First-principles data

With r²SCAN+rVV10, we obtain for Mo 2-mer on Si(111) with a complete CH3 termination of one CH3 on every top Si atom (remark: this method missed its lab check; reactions weren't searched for, so a lower one may exist) an energy of a form that breaks surface bonds, relative to the lowest intact form of -2.57 eV.

With RPBE, we obtain for a 6-atom Re cluster on Co(0001) (remark: the same calculation in r2SCAN+rVV10 missed its lab check; reactions weren't searched for, so a lower one may exist) an energy of a form that breaks surface bonds, relative to the lowest intact form of -0.05 eV.

With r²SCAN+rVV10, we obtain for a 4-atom Nb cluster on α-cristobalite SiO2(101) at 4.9 F nm⁻² (remark: this method missed its lab check; reactions weren't searched for, so a lower one may exist) an energy of a form that breaks surface bonds, relative to the lowest intact form of -1.34 eV.

With r²SCAN+rVV10, we obtain for a 6-atom Re cluster on the bare NiAl(110) surface (remark: this method missed its lab check; reactions weren't searched for, so a lower one may exist) an energy of a form that breaks surface bonds, relative to the lowest intact form of 0.14 eV.

Calculations on an adsorbed rhenium cluster of 2 atoms on single-layer WS2 with r²SCAN+rVV10 (remark: this method missed its lab check; reactions weren't searched for, so a lower one may exist) yield an energy of a form that breaks surface bonds, relative to the lowest intact form of -2.89 eV.

With r²SCAN+rVV10, we obtain for a 6-atom Mn cluster on Al(111) (remark: this method missed its lab check; reactions weren't searched for, so a lower one may exist) an energy of a form that breaks surface bonds, relative to the lowest intact form of -1.83 eV.

Calculations on an adsorbed titanium cluster of 5 atoms on single-layer MoSe2 with r²SCAN+rVV10 (remark: this method missed its lab check; reactions weren't searched for, so a lower one may exist) yield an energy of a form that breaks surface bonds, relative to the lowest intact form of -3.94 eV.

With r²SCAN+rVV10, we obtain for the Ni_4 cluster on a 1T-PtSe2 monolayer (remark: this method missed its lab check; reactions weren't searched for, so a lower one may exist) an energy of a form that breaks surface bonds, relative to the lowest intact form of -3.59 eV.

With r²SCAN+rVV10, we obtain for Al_5/NH-TiN(111) (full NH layer on the next N sites) (remark: an idealized termination; this method missed its lab check; reactions weren't searched for, so a lower one may exist) an energy of a form that breaks surface bonds, relative to the lowest intact form of -2.66 eV.